Computed values

Crystal & System & Method & Remark & Result \\
\hline
monoclinic HfO$_2$ & Ta–H defect pair (Ta$_\text{Hf}$–H$_\text{i}$), total magnetic moment 1 μB for q = +1 and 0 μB for q = 0, metastable configuration at q = +1 & r2SCAN & one charge is never the lowest (negative U); one vibration describes it poorly; from an extrapolated curve; such values missed their lab check & mean number of phonons emitted (Huang–Rhys factor) on relaxing in charge state 0 from the charge +1 geometry 48 \\
amorphous In-Ga-Zn oxide (In:Ga:Zn = 2:1:3) & In atom (bonded to 6 O; 2.65 Å from the defect) at interstitial H (charge +1; as a hydroxyl; nearest metals Zn at 2.3 Å, Ga at 2.5 Å, Ga at 2.6 Å, In at 2.6 Å and In at 2.9 Å) & HSE06 on r2SCAN geometries & such values missed their lab check, which had only other elements; a learned potential made the glass & quadrupole coupling constant C_Q of ¹¹⁵In 224 MHz \\
the reaction AlH(CH3)2I* + Cu* → AlH(CH3)I* + Cu(CH3)* on Al/Cu-terminated η2-CuAl(001) (axes b < c < a) & - & rev-vdW-DF2 & - & d$_{TS}$(Al-C), breaking bond 2.75 Å; C···Cu distance in the TS geometry (bond making) 3.12 Å; ν$_{imag}$ of the transition state (magnitude, slab frozen) 62 1/cm; q$_{ads}$(TS), net Bader charge -1.02 e; zero-point energy correction to the forward activation energy -0.02 eV \\
SiH$_3$SiHSiH$_3$_ad on the Si-terminated (112) facet of tetragonal WSi$_2$ in the presence of 14.5 preadsorbed silicon atoms per nm² & 1.24 nm² surface supercell & optB88-vdW//rev-vdW-DF2 & the same calculation in rev-vdW-DF2 missed its lab check on clean surfaces; an adsorbed state may be short-lived; the search may have missed a lower arrangement of the layer & formation energy (reference species: SiH$_4$(g), H$_2$(g)) -1.21 eV; adsorption energy difference from the bare surface (positive if weaker) -0.05 eV \\